compound, case, functional, remark, Arrhenius E_a for molecular desorption at 250 °C [eV], log10 of the pre-exponential factor for molecular desorption in s⁻¹ at 250 °C, "lg(k_des/s⁻¹), molecular desorption, T = 150 °C", "lg(k_des/s⁻¹), molecular desorption, T = 250 °C"
a-HfO2 with a surface OH coverage of 6.7 per nm², "(cyclopentadienyl)tris(dimethylamido)hafnium adsorbed on a full inhibitor layer of octylphosphonic acid (bound by OctPO3H2 + OH* → PC8H17O3* + H* + H2O; 5.0 per nm²), less one molecule per cell,, cell footprint 1.19 nm²", transition-state theory on r2SCAN+rVV10, not checked against measurements; one patch of a glass that a learned potential made; the reference layer relaxed to a lower form; with estimated vibrations, 0.66, 19.1, 11.2, 12.8